Simulation summary

Formula & Symmetry & Functional & Result \\
\hline
monoclinic platinum copper silicide PtCu$_{4}$Si & C2/m, monoclinic & DFT (r2SCAN) & 5d orbital population per Pt atom (occupied states) 9.2; occupied Pt 5d band center relative to the Fermi level -3.90 eV; 3d orbital population per Cu atom (occupied states) 9.7; occupied Cu 3d band center relative to the Fermi level -3.32 eV; 3p orbital population per Si atom (occupied states) 3.2; occupied Si 3p band center relative to the Fermi level -4.93 eV \\
rhombohedral zinc nickel oxide ZnNi$_{4}$O$_{8}$ & R$\bar{3}$m, rhombohedral & r2SCAN+U & mean atoms-in-molecules (AIM) charge on Zn 1.42 e; mean atoms-in-molecules (AIM) charge on Ni 1.48 e; mean atoms-in-molecules (AIM) charge on O -0.92 e \\
trigonal rubidium silver mercury chloride Rb$_{3}$Ag$_{2}$HgCl$_{9}$ & P$\bar{3}$m1, trigonal & r2SCAN+rVV10 & L* value 18; CIELAB a* 9; CIELAB yellow-blue coordinate b* -8; CIELAB chroma 12 \\
Cs2TiO(P2O7) & Pnma & r2SCAN + spin-orbit coupling & valence-band spin splitting 0.00 meV; valence-band spin-splitting constant 0.00 eV Å; conduction-electron spin splitting 0.00 meV; CB spin-splitting coefficient α 0.00 eV Å \\
orthorhombic intermetallic Ca$_{8}$Zn$_{2}$Sn & Imm2, orthorhombic & DFT (r2SCAN) & principal EFG component V$_{zz}$ at the Zn site 1.56 ×10²¹ V/m²; Zn quadrupolar asymmetry parameter η$_{Q}$ 0.05; magnitude of C$_{Q}$(Zn) 4.61 MHz; Zn NQR frequency ν$_{NQR}$ (highest line) 1.38 MHz; principal EFG component V$_{zz}$ at the Sn site -3.22 ×10²¹ V/m²; Sn quadrupolar asymmetry parameter η$_{Q}$ 0.44 \\
monoclinic intermetallic NbMo$_{4}$ & C2/m, monoclinic & DFT (r2SCAN) & average Bader volume per Nb atom 14.7 Å^3; average Bader volume per Mo atom 16.4 Å^3 \\
rhombohedral lanthanum iron boride La$_{5}$Fe$_{2}$B$_{6}$ & R$\bar{3}$m, rhombohedral & DFT (r2SCAN) & average Bader volume per La atom 28.3 Å^3; average Bader volume per Fe atom 16.3 Å^3; average Bader volume per B atom 8.8 Å^3 \\
La2Zn3Al5 & P-4m2 & DFT (r2SCAN) & density of electronic states at ε$_{F}$ 0.22 per eV per atom \\
Tl3PbBr5 & P212121 & r2SCAN shifted to the HSE06 gap + spin-orbit coupling & a-axis refractive index at 589 nm 2.53; n (E ∥ b, λ = 589 nm) 2.55; index of refraction along c at a wavelength of 589 nm 2.57 \\
monoclinic Cs$_{2}$H$_{2}$O$_{7}$P$_{2}$ & C2/c, monoclinic & DFT (r2SCAN) & C$_{46}$ 2.4 GPa \\
CaSn2O2(PO4)2 & Fddd & r2SCAN shifted to the HSE06 gap & direct-transition absorption onset at α = 1 × 10⁴ cm⁻¹ 4.81 eV; calculated absorption edge offset above E$_{g}$ 0.37 eV; direct-transition absorption onset at α = 10 × 10⁴ cm⁻¹ 6.62 eV; α at 589 nm (direct transitions only) 0.00 per μm; theoretical maximum power conversion efficiency of a 0.5 μm thick solar cell from direct absorption 0.0 % \\
monoclinic rhodium palladium boride Rh$_{3}$PdB$_{2}$ & C2/m, monoclinic & DFT (r2SCAN) & NN Rh–B separation 2.05 Å; NN Pd–B separation 2.19 Å \\